First-principles data

* epsilon-iron monosilicide [P2_13, #198], (001) facet, 8.8 Å thick film: r2SCAN meta-GGA mean distance to the nearest neighbour 2.297 Å, distance between the film's outermost nuclei 7.624 Å, shortest distance between two atoms 2.261 Å
* La3Pt2NiIn3 [P-62m], (10-10) surface, 6.6 Å film: r2SCAN meta-GGA mean distance to the nearest neighbour 2.843 Å, distance between the film's outermost nuclei 5.124 Å, shortest distance between two atoms 2.627 Å
* SrNiGe2 [R-3m, #166], (11-20) facet, 4.0 Å thick film: r2SCAN meta-GGA mean distance to the nearest neighbour 2.586 Å, distance between the film's outermost nuclei 2.132 Å, shortest distance between two atoms 2.358 Å
* FeCo5 [P-3m1], (10-10) surface, 13.6 Å film: DFT (PBEsol) mean distance to the nearest neighbour 2.396 Å, distance between the film's outermost nuclei 11.47 Å, shortest distance between two atoms 2.389 Å
* silver orthotellurate (Ag6TeO6) [R-3, #148], (11-20) facet, 5.1 Å thick film: DFT (PBEsol) mean distance to the nearest neighbour 2.044 Å, distance between the film's outermost nuclei 3.018 Å, shortest distance between two atoms 1.943 Å
* In2Se, (001) film, about 9 Å thick, with Tl for the outermost In: DFT (PBEsol) mean distance to the nearest neighbour 2.903 Å, height between the outermost atoms 8.162 Å, distance from a replaced site to the nearest atom of the rest of the film 2.893 Å
* Sn5Se4 [P2_1/c, #14], (010) facet, 11.4 Å thick film: DFT (PBEsol) mean distance to the nearest neighbour 2.686 Å, distance between the film's outermost nuclei 9.907 Å, shortest distance between two atoms 2.628 Å
* Sr2BiF2 [I4/mmm, #139], (101) facet, 15.5 Å thick film: r2SCAN meta-GGA mean distance to the nearest neighbour 2.612 Å, distance between the film's outermost nuclei 14.01 Å, shortest distance between two atoms 2.367 Å
* FrLiZnPo2 [I-4m2, #119], (100) facet, 4.6 Å thick film: HSE06 hybrid DFT mean distance to the nearest neighbour 2.934 Å, distance between the film's outermost nuclei 5.847 Å, shortest distance between two atoms 2.635 Å
* Ti3Ta2C4 [C2/m, #12], (001) facet, 13.0 Å thick film: r2SCAN meta-GGA mean distance to the nearest neighbour 2.089 Å, distance between the film's outermost nuclei 11.46 Å, shortest distance between two atoms 2.017 Å
* ZrTi4 [I4/m], (101) surface, 10.5 Å film: r2SCAN meta-GGA mean distance to the nearest neighbour 2.760 Å, distance between the film's outermost nuclei 9.232 Å, shortest distance between two atoms 2.667 Å
* NiAs-type CoS [P63/mmc], (10-10) surface, 14.3 Å film: r2SCAN meta-GGA mean distance to the nearest neighbour 2.260 Å, distance between the film's outermost nuclei 13.18 Å, shortest distance between two atoms 2.182 Å
* LaFe2Si [R-3m, #166], (11-20) facet, 4.0 Å thick film: r2SCAN meta-GGA mean distance to the nearest neighbour 2.519 Å, distance between the film's outermost nuclei 2.122 Å, shortest distance between two atoms 2.366 Å
* CaPtGa [P-6m2, #187], (11-20) facet, 4.3 Å thick film: r2SCAN meta-GGA mean distance to the nearest neighbour 2.605 Å, distance between the film's outermost nuclei 3.194 Å, shortest distance between two atoms 2.447 Å
* C54 titanium digermanide [Fddd, #70], (110) facet, 8.6 Å thick film: r2SCAN meta-GGA mean distance to the nearest neighbour 2.554 Å, distance between the film's outermost nuclei 7.729 Å, shortest distance between two atoms 2.546 Å
* MoPt5 [P-62m], (10-10) surface, 4.1 Å film: r2SCAN meta-GGA mean distance to the nearest neighbour 2.685 Å, distance between the film's outermost nuclei 2.705 Å, shortest distance between two atoms 2.647 Å
* LuCuAl [P-62m, #189], (10-10) facet, 6.0 Å thick film: r2SCAN meta-GGA mean distance to the nearest neighbour 2.632 Å, distance between the film's outermost nuclei 4.789 Å, shortest distance between two atoms 2.505 Å
* BaMgIn2Ga2 [P-3m1, #164]: r2SCAN meta-GGA mean distance to the nearest neighbour 2.996 Å, lattice constant a 4.837 Å, lattice constant c 7.739 Å, mean distance from Ga to its 7 nearest neighbours 2.987 Å, mean distance from In to its 7 nearest neighbours 2.974 Å
* Ca5Ag [P4/mmm, #123], (110) facet, 8.0 Å thick film: r2SCAN meta-GGA mean distance to the nearest neighbour 3.471 Å, distance between the film's outermost nuclei 5.494 Å, shortest distance between two atoms 3.049 Å
* beryllium diphosphide (BeP2) [C2/c, #15], (001) facet, 7.5 Å thick film: r2SCAN meta-GGA mean distance to the nearest neighbour 2.137 Å, distance between the film's outermost nuclei 6.320 Å, shortest distance between two atoms 2.050 Å
* Sr2InReO6 [P2_1/c, #14], (010) facet, 8.6 Å thick film: HSE06 hybrid DFT mean distance to the nearest neighbour 2.039 Å, distance between the film's outermost nuclei 7.957 Å, shortest distance between two atoms 1.776 Å
* Sr2LaTe3 [P-3m1, #164], (10-10) facet, 11.9 Å thick film: r2SCAN meta-GGA mean distance to the nearest neighbour 3.211 Å, distance between the film's outermost nuclei 10.71 Å, shortest distance between two atoms 3.087 Å
* MoPd2 [Cmcm], (110) surface, 8.3 Å film: r2SCAN meta-GGA mean distance to the nearest neighbour 2.592 Å, distance between the film's outermost nuclei 6.989 Å, shortest distance between two atoms 2.513 Å
* Li4CuNBr2 [Immm, #71], (100) facet, 5.5 Å thick film: r2SCAN meta-GGA mean distance to the nearest neighbour 2.097 Å, distance between the film's outermost nuclei 3.870 Å, shortest distance between two atoms 1.776 Å
* BiSbSeTe2 [R-3m, #166], free-standing 2D crystal, layer count 1: r2SCAN+D3(BJ) mean distance to the nearest neighbour 3.009 Å, height between the outermost atoms 7.147 Å, lattice constant a 4.237 Å
* Ni4GeSi3 [Pmn2_1, #31], (010) facet, 10.4 Å thick film: r2SCAN meta-GGA mean distance to the nearest neighbour 2.262 Å, distance between the film's outermost nuclei 9.482 Å, shortest distance between two atoms 2.223 Å
* barium silicide (BaSi2) [C2/m, #12], (010) facet, 10.4 Å thick film: DFT (PBEsol) mean distance to the nearest neighbour 2.665 Å, distance between the film's outermost nuclei 8.431 Å, shortest distance between two atoms 2.340 Å
* Sc2AgGa [P4/mmm, #123], (110) facet, 4.7 Å thick film: r2SCAN meta-GGA mean distance to the nearest neighbour 2.820 Å, distance between the film's outermost nuclei 2.889 Å, shortest distance between two atoms 2.817 Å
* Hf4Se [I-42d, #122], (100) facet, 16.5 Å thick film: r2SCAN meta-GGA mean distance to the nearest neighbour 2.705 Å, distance between the film's outermost nuclei 15.28 Å, shortest distance between two atoms 2.651 Å
* Zr2TaSe6 [C2/m, #12], free-standing 2D crystal, layer count 1: r2SCAN+D3(BJ) mean distance to the nearest neighbour 2.635 Å, height between the outermost atoms 3.243 Å, lattice constant a 3.679 Å, lattice constant b 19.17 Å
* Sc3RuAg2 [P4/mmm, #123], (110) facet, 6.9 Å thick film: r2SCAN meta-GGA mean distance to the nearest neighbour 2.784 Å, distance between the film's outermost nuclei 4.627 Å, shortest distance between two atoms 2.609 Å
* Y4RhNi [C2/c, #15], (110) facet, 12.4 Å thick film: r2SCAN meta-GGA mean distance to the nearest neighbour 2.721 Å, distance between the film's outermost nuclei 10.60 Å, shortest distance between two atoms 2.599 Å